Computed values

Calculations on a (001)-oriented surface of WBa2O5 (No. 62) (Ba-terminated, with O beneath, from the bulk band edges) with r2SCAN yield an E_vac − E_CBM of 0.7 eV.

Calculations on the (010) surface of CdZnTe2 (Cm) (ending in CdZnTe2 over CdZnTe2, from the bulk band edges) with r2SCAN+rVV10 yield an E_vac − E_CBM of 3.9 eV.

With HSE06, we obtain for a (001)-oriented surface of antiferrodistortive TiSrO3 (TiO2-terminated, with SrO beneath, from the bulk band edges) an E_vac − E_CBM of 3.9 eV. Measurements on TiSrO3 (Pm-3m) find an electron affinity of 3.9 eV.

With r2SCAN, we obtain for the (110) surface of Dy3InS6 (Pnnm) (ending in S (out of In2S4) over S, from the bulk band edges) (remark: 4f levels left out) an E_vac − E_CBM of 4.7 eV.

Calculations on the (01-1) surface of KTiCl3 (P1) (ending in K3Cl3 over Cl, from the bulk band edges) with r2SCAN+U+rVV10 yield an E_vac − E_CBM of 1.9 eV.

With r2SCAN, we obtain for a (100)-oriented surface of La3SiN4F (No. 62) (NF-terminated, with 2 La beneath, from the bulk band edges) an E_vac − E_CBM of 1.7 eV.

Calculations on a (110)-oriented surface of Sb2Se3 (No. 43) (SbSe-terminated, with Se beneath, from the bulk band edges) with r2SCAN+rVV10 yield an E_vac − E_CBM of 4.2 eV. Experiment gives Sb2Se3 (Pnma) an electron affinity of 4.15 eV.

Calculations on a (101)-oriented surface of high-temperature tetragonal CuLa2O4 (CuO-terminated, with O beneath, from the bulk band edges) with r2SCAN yield an E_vac − E_CBM of 3.8 eV.